First-principles data

Task: estimate the DD-RSH-CAM result for a Hf-on-Zn substitution in ordered ZnSe0.25S0.75 (space group P-43m) (atomically ordered alloy).
Answer: distance between Hf and its nearest neighbor S in the -1 charge state 2.45 Å and Hf dopant offset from the lattice site at q = -1 0.38 Å